[hybrid DFT (HSE06)] Ga5Al3P5As3 [Pm, no. 6], Si incorporated on the P sublattice (site 5 of 5), 1 in 10 (remark: doubtful: it includes the strain energy of another functional's geometry): ΔE_sub = 1.71 eV
[DFT (LDA)] B2 NiAl [Pm-3m], V substituting for Ni, 1 in 16: ΔE_sub = 1.96 eV
[DFT (r2SCAN)] Pt5Se9Te [P1, no. 1], Fe incorporated on the Pt sublattice (site 5 of 5), 1 in 10 (remark: doubtful: it includes the strain energy of another functional's geometry): ΔE_sub = 0.91 eV
[r2SCAN+rVV10] SrIrZnSn [R3m, no. 160], Sb incorporated on the Sn sublattice, 1 in 8 (remark: doubtful): ΔE_sub = -0.31 eV
[PET-OMat-S (machine-learned potential)] Mn(dca)2 [P4_2/mnm, no. 136], P incorporated on the N sublattice (next to 1 C), 1 in 24 (remark: not the ground state): ΔE_sub = 1.85 eV
[mBEEF] In6PAs2Sb3 [P3m1], Te substituting for As (site 2 of 2), 1 in 6 (remark: doubtful: it includes the strain energy of another functional's geometry): ΔE_sub = 0.17 eV
[r2SCAN-L] A15 Mo3Al [Pm-3n, no. 223], Pd incorporated on the Mo sublattice, 1 in 24 (remark: doubtful: it includes the strain energy of another functional's geometry): ΔE_sub = 1.05 eV
[DFT-PBEsol] AuCuSn2 [P1, no. 1], Ga incorporated on the Sn sublattice (site 3 of 6), 1 in 12: ΔE_sub = -0.01 eV
[DFT-PBEsol] tantalum disilicide [P3_212, no. 153], Au incorporated on the Si sublattice, 1 in 18: ΔE_sub = 1.54 eV
[DFT (LDA)] Zr2IBr5 [Amm2, no. 38], S incorporated on the I sublattice, 1 in 4 (remark: doubtful: it includes the strain energy of another functional's geometry): ΔE_sub = -0.52 eV
[DFT (r2SCAN)] TiVWMn [F-43m, no. 216], Li incorporated on the Mn sublattice, 1 in 8: ΔE_sub = 1.97 eV
[r2SCAN+D3(BJ)-ATM] Zn3Ta2O8 [C2/c, no. 15], Au incorporated on the Zn sublattice (site 2 of 2), 1 in 6 (remark: doubtful: it includes the strain energy of another functional's geometry): ΔE_sub = 5.08 eV
[hybrid DFT (HSE06)] tetragonal lead titanium oxide, Mn incorporated on the Ti sublattice, 1 in 8 (remark: doubtful: it includes the strain energy of another functional's geometry): ΔE_sub = 5.59 eV
[DFT-PBEsol] β-bismuth orthotantalate, Cr incorporated on the Bi sublattice (site 1 of 2), 1 in 4: ΔE_sub = -0.29 eV
[hybrid DFT (HSE06)] langasite-type Ba3Ga3Si2NbO14, Sb incorporated on the Si sublattice, 1 in 4 (remark: doubtful: it includes the strain energy of another functional's geometry): ΔE_sub = 7.46 eV
[rev-vdW-DF2] Ge2As2Te5 [P-3m1, no. 164], W incorporated on the As sublattice, 1 in 8: ΔE_sub = 1.45 eV